formula; system; functional; remark; result
the reaction Ta(CH3CH(CH2)CH3)Br4* + H* → TaBr4* + CH3CH(CH3)CH3* on Al-terminated Al3Ta(110); -; harmonic transition-state theory on rev-vdW-DF2; this method missed its lab check on barriers; "log10 of the site-normalized forward rate constant in s⁻¹ at unit coverages, 200 °C 8.4; log10 of the site-normalized forward rate constant in s⁻¹ at unit coverages, 300 °C 9.3; log10 of the site-normalized forward rate constant in s⁻¹ at unit coverages, 400 °C 10.0; log10 of the site-normalized backward rate constant in s⁻¹ at unit coverages, 300 °C -7.0"
reaction Mo(CH2CHCH2)Cp(CO)2* → Mo(cyclo[CCHCHCHCH])(CH2CHCH2)(CO)2* + H* on Mo(321); -; harmonic transition-state theory on RPBE//rev-vdW-DF2; "a lower path, on which other bonds change too, may exist; the barrier may be far too high, as the path may not begin at the reactant's lowest pose"; "base-10 logarithm of the forward reaction rate constant in s⁻¹ at 200 °C -3.6; base-10 logarithm of the forward reaction rate constant in s⁻¹ at 300 °C -0.5; base-10 logarithm of the forward reaction rate constant in s⁻¹ at 400 °C 1.7; log10 of the site-normalized backward rate constant in s⁻¹ at unit coverages, 300 °C -9.9; log10 of the reaction probability per incident gas molecule at 300 °C 0.0"
formation of Hhfac* and OH* from hfac* and H2O* on Ir(111); Hhfac: hexafluoroacetylacetone (enol), hfac: hexafluoroacetylacetonate; harmonic transition-state theory on RPBE//rev-vdW-DF2; a lower minimum lies just before the saddle; "log10 of the site-normalized forward rate constant in s⁻¹ at unit coverages, 200 °C 8.2; log10 of the site-normalized forward rate constant in s⁻¹ at unit coverages, 300 °C 8.8; log10 of the site-normalized forward rate constant in s⁻¹ at unit coverages, 400 °C 9.2"
the reaction cyclo[C(CH(CH3)2)CH(O)CHC(CH2)CHCH]* + O* → cyclo[C(C(CH3)2)CH(O)CHC(CH2)CHCH]* + OH* on Ru(0001); -; harmonic transition-state theory on RPBE//rev-vdW-DF2; -; "log10 of the site-normalized forward rate constant in s⁻¹ at unit coverages, 200 °C -2.3; log10 of the site-normalized forward rate constant in s⁻¹ at unit coverages, 300 °C 0.4; log10 of the site-normalized forward rate constant in s⁻¹ at unit coverages, 400 °C 2.3; log10 of the site-normalized backward rate constant in s⁻¹ at unit coverages, 300 °C 8.6"
step Ti(CH3)Cl3* + H* → TiCl3* + CH4* on the Al-terminated γ-TiAl(110) surface; -; harmonic transition-state theory on rev-vdW-DF2; "this method missed its lab check on barriers; a much lower path may exist"; "log10 of the site-normalized forward rate constant in s⁻¹ at unit coverages, 200 °C -2.0; log10 of the site-normalized forward rate constant in s⁻¹ at unit coverages, 300 °C 0.7; log10 of the site-normalized forward rate constant in s⁻¹ at unit coverages, 400 °C 2.6; log10 of the site-normalized backward rate constant in s⁻¹ at unit coverages, 300 °C 0.3"
reaction Ta((CH3)3CNH)(NH)* → Ta((CH3)3CNH2)N* on N-terminated ε-TaN(10-11); -; harmonic transition-state theory on rev-vdW-DF2; this method missed its lab check on barriers; "base-10 logarithm of the forward reaction rate constant in s⁻¹ at 200 °C -4.0; base-10 logarithm of the forward reaction rate constant in s⁻¹ at 300 °C -1.0; base-10 logarithm of the forward reaction rate constant in s⁻¹ at 400 °C 1.1; 300 °C reverse rate constant, log10(k/s⁻¹) 3.3"
CH3CCH2N(CH3)CH3* fragmentation step giving N(CH3)2* + CH3CCH2* on a NiSi(111) slab with an Ni/Si mixed termination; -; harmonic transition-state theory on optB88-vdW//rev-vdW-DF2; the same calculation in rev-vdW-DF2 missed its lab check on barriers; "base-10 logarithm of the forward reaction rate constant in s⁻¹ at 200 °C 5.4; base-10 logarithm of the forward reaction rate constant in s⁻¹ at 300 °C 7.0; base-10 logarithm of the forward reaction rate constant in s⁻¹ at 400 °C 8.1; log10 of the site-normalized backward rate constant in s⁻¹ at unit coverages, 300 °C -4.8"
reaction MoCl5* + Si* → MoCl4* + SiCl* on Si-terminated hexagonal MoSi2(10-11); -; harmonic transition-state theory on r²SCAN+rVV10//rev-vdW-DF2; "the same calculation in rev-vdW-DF2 missed its lab check on barriers; the surface itself rearranges"; "log10 of the site-normalized forward rate constant in s⁻¹ at unit coverages, 200 °C -1.7; log10 of the site-normalized forward rate constant in s⁻¹ at unit coverages, 300 °C 0.9; log10 of the site-normalized forward rate constant in s⁻¹ at unit coverages, 400 °C 2.7; log10 of the site-normalized backward rate constant in s⁻¹ at unit coverages, 300 °C -2.1"
SiH3I* -> SiH3* + I* on PtSi(011) with Si termination, in the b < a < c setting; -; harmonic transition-state theory on RPBE//rev-vdW-DF2; the reactant is unbound in this method, so this means little; "base-10 logarithm of the forward reaction rate constant in s⁻¹ at 200 °C 9.5; base-10 logarithm of the forward reaction rate constant in s⁻¹ at 300 °C 9.9; base-10 logarithm of the forward reaction rate constant in s⁻¹ at 400 °C 10.3"
*CNH → *CN + *H on the Al/Rh-terminated RhAl(110) facet; -; harmonic transition-state theory on optB88-vdW//rev-vdW-DF2; the same calculation in rev-vdW-DF2 missed its lab check on barriers; "base-10 logarithm of the forward reaction rate constant in s⁻¹ at 200 °C 3.6; base-10 logarithm of the forward reaction rate constant in s⁻¹ at 300 °C 5.2; base-10 logarithm of the forward reaction rate constant in s⁻¹ at 400 °C 6.3; log10 of the site-normalized backward rate constant in s⁻¹ at unit coverages, 300 °C 4.5"
β-Mo2N(001) surface reaction Mo(NH)F3(ad) + H(ad) → Mo(NH)F2(ad) + HF(ad) (Mo/N termination); -; harmonic transition-state theory on RPBE//rev-vdW-DF2; -; "log10 of the site-normalized forward rate constant in s⁻¹ at unit coverages, 200 °C -9.7; log10 of the site-normalized forward rate constant in s⁻¹ at unit coverages, 300 °C -5.6; log10 of the site-normalized forward rate constant in s⁻¹ at unit coverages, 400 °C -2.6; log10 of the site-normalized backward rate constant in s⁻¹ at unit coverages, 300 °C 7.1"
Cl-transfer step from adsorbed SiH2Cl to the Rh(211) surface, SiH2Cl* → SiH2* + Cl*; -; harmonic transition-state theory on RPBE//rev-vdW-DF2; a bond is so stretched that an adsorbate may be little more than its pieces; "base-10 logarithm of the forward reaction rate constant in s⁻¹ at 200 °C 11.8; base-10 logarithm of the forward reaction rate constant in s⁻¹ at 300 °C 11.9; base-10 logarithm of the forward reaction rate constant in s⁻¹ at 400 °C 11.9"
Ti(HCl)(NH)Cl3* fragmentation step giving Ti(NH)Cl3* + HCl* on a TiN(100) slab with an N/Ti mixed termination; -; harmonic transition-state theory on rev-vdW-DF2; "this method missed its lab check on barriers; freeing the products takes more than this barrier; only an estimate, as no saddle converged; a reactant or product has no intact minimum"; "base-10 logarithm of the forward reaction rate constant in s⁻¹ at 200 °C 10.9; base-10 logarithm of the forward reaction rate constant in s⁻¹ at 300 °C 11.1; base-10 logarithm of the forward reaction rate constant in s⁻¹ at 400 °C 11.3"
reaction SiH2SiH2* → 2 SiH2* on Si-terminated C54-TiSi2(111); -; harmonic transition-state theory on optB88-vdW//rev-vdW-DF2; "the same calculation in rev-vdW-DF2 missed its lab check on barriers; the saddle has no imaginary mode on a rigid slab"; "base-10 logarithm of the forward reaction rate constant in s⁻¹ at 200 °C 7.2; base-10 logarithm of the forward reaction rate constant in s⁻¹ at 300 °C 8.1; base-10 logarithm of the forward reaction rate constant in s⁻¹ at 400 °C 8.7; log10 of the site-normalized backward rate constant in s⁻¹ at unit coverages, 300 °C 7.0"
reaction CHC* → CH* + C* on Co/Si-terminated CoSi(100) precovered with 12.8 Si per nm²; periodic surface cell of 1.17 square nanometres; harmonic transition-state theory on rev-vdW-DF2; "this method missed its lab check on clean surfaces' barriers; the barrier may be too high, as the path starts above the reactants' lowest state"; "base-10 logarithm of the forward reaction rate constant in s⁻¹ at 200 °C -0.3; base-10 logarithm of the forward reaction rate constant in s⁻¹ at 300 °C 2.1; base-10 logarithm of the forward reaction rate constant in s⁻¹ at 400 °C 3.8"
Ru(CH3CH(CH2)CH3)F4* + H* → RuF4* + CH3CH(CH3)CH3* on the Al-terminated RuAl(100) surface; -; harmonic transition-state theory on r²SCAN+rVV10//rev-vdW-DF2; "the same calculation in rev-vdW-DF2 missed its lab check on barriers; the saddle is only one stage's, and another may be higher; a much lower path may exist; DFT didn't follow the whole path"; "log10 of the site-normalized forward rate constant in s⁻¹ at unit coverages, 200 °C 1.1; log10 of the site-normalized forward rate constant in s⁻¹ at unit coverages, 300 °C 3.2; log10 of the site-normalized forward rate constant in s⁻¹ at unit coverages, 400 °C 4.6; log10 of the site-normalized backward rate constant in s⁻¹ at unit coverages, 300 °C -2.2"
AlF* → Al* + F* step on the (110) surface of CoAl with mixed Al/Co termination; -; harmonic transition-state theory on RPBE//rev-vdW-DF2; -; "base-10 logarithm of the forward reaction rate constant in s⁻¹ at 200 °C -5.6; base-10 logarithm of the forward reaction rate constant in s⁻¹ at 300 °C -2.4; base-10 logarithm of the forward reaction rate constant in s⁻¹ at 400 °C -0.2; log10 of the site-normalized backward rate constant in s⁻¹ at unit coverages, 300 °C 12.1; log10 of the reaction probability per incident gas molecule at 300 °C 0.0"
adsorbed Ta(CH3)2 + adsorbed H → adsorbed Ta(CH3) + adsorbed CH4 on Si-terminated TaSi2(10-12); -; harmonic transition-state theory on r²SCAN+rVV10//rev-vdW-DF2; the same calculation in rev-vdW-DF2 missed its lab check on barriers; "log10 of the site-normalized forward rate constant in s⁻¹ at unit coverages, 200 °C 3.3; log10 of the site-normalized forward rate constant in s⁻¹ at unit coverages, 300 °C 5.0; log10 of the site-normalized forward rate constant in s⁻¹ at unit coverages, 400 °C 6.3; log10 of the site-normalized backward rate constant in s⁻¹ at unit coverages, 300 °C 0.7"